Simulation summary

Al4As3Sb [Pmm2, no. 25] (+1% (001) biaxial strain, out-of-plane dimension fixed) was studied in GFN1-xTB (tight binding), where its energy relative to the unstrained cell equals 2.011 meV/atom and its mean in-plane stress, positive in tension equals 1.393 GPa.
Within PET-OMat-S (machine-learned potential), Ga2NSb [Pmc2_1, no. 26] (-1.2% axial strain in the [100] direction) is found to have an energy relative to the unstrained cell of 0.408 meV/atom and a uniaxial stress, positive in tension of -0.573 GPa.
Pb4CdSTe4 [R-3m, no. 166] (+1.6% (0001) biaxial strain) was studied in LDA, where its energy relative to the unstrained cell equals 3.339 meV/atom and its mean in-plane stress, positive in tension equals 1.094 GPa.
Pb3Sn2SeTe4 [I4mm, no. 107] (+2.4% axial strain in the [100] direction) was studied in LDA, where its energy relative to the unstrained cell equals 2.397 meV/atom and its uniaxial stress, positive in tension equals 1.027 GPa.
wurtzite-stannite Cu2CdSiS4 (+1.5% axial strain in the [010] direction) was studied in SevenNet-0 (machine-learned potential), where its energy relative to the unstrained cell equals 0.810 meV/atom and its uniaxial stress, positive in tension equals 0.886 GPa.
Ge3Si5 [P-4m2] (+2.4% biaxial strain in the (110) plane) was studied in r²SCAN, where its energy relative to the unstrained cell equals 11.97 meV/atom and its mean in-plane stress, positive in tension equals 3.761 GPa.
CdZn2S3 [I-4m2, no. 119] (+0.75% (001) biaxial strain) was studied in PET-OMAD-S (machine-learned potential), where its energy relative to the unstrained cell equals 0.538 meV/atom and its mean in-plane stress, positive in tension equals 0.547 GPa.
Zr5Zn [P-62m, no. 189] (under +0.75% shear between [1-100] and [11-20]) was studied in MACE-MPA-0 (machine-learned potential), where its energy relative to the unstrained cell equals 0.094 meV/atom and its shear stress equals 0.175 GPa.
Within r²SCAN, BeMg3Te4 [Cm] (-0.5% uniaxial strain along [010]) is found to have an energy relative to the unstrained cell of 0.113 meV/atom and a uniaxial stress, positive in tension of -0.237 GPa.
B3P2Sb [P3m1, no. 156] (-0.5% (0001) biaxial strain) was studied in PET-OMat-S (machine-learned potential), where its energy relative to the unstrained cell equals 0.699 meV/atom and its mean in-plane stress, positive in tension equals -1.624 GPa.
Within PBEsol, Nb2O5 (niobium(V) oxide) [C2/m, no. 12] (+3% axial strain in the [001] direction) is found to have an energy relative to the unstrained cell of 0.463 meV/atom and a uniaxial stress, positive in tension of 0.283 GPa.
InGaAl2N4 [R-3m, no. 166] (-1% axial strain in the [0001] direction) was studied in PET-OMAD-S+D3(BJ) (machine-learned potential), where its energy relative to the unstrained cell equals 1.665 meV/atom and its uniaxial stress, positive in tension equals -5.675 GPa.
Mg4ZnO5 [Immm, no. 71] (-3% (010) biaxial strain) was studied in rigid-ion Morse (force field), where its energy relative to the unstrained cell equals 20.17 meV/atom and its mean in-plane stress, positive in tension equals -12.34 GPa.
Within HSEsol+SOC, NaGeSb [P6_3mc, no. 186] (+2% (0001) biaxial strain) is found to have an energy relative to the unstrained cell of 5.840 meV/atom and a mean in-plane stress, positive in tension of 1.649 GPa.
SnSiGe2 [P3m1, no. 156] (+4.5% axial strain in the [1-100] direction) was studied in PBEsol, where its energy relative to the unstrained cell equals 14.99 meV/atom and its uniaxial stress, positive in tension equals 4.150 GPa.
Within SevenNet-l3i5 (machine-learned potential), CoNiAgIr [Pmm2] (+1% uniaxial strain along [010]) is found to have an energy relative to the unstrained cell of 0.969 meV/atom and a uniaxial stress, positive in tension of 2.260 GPa.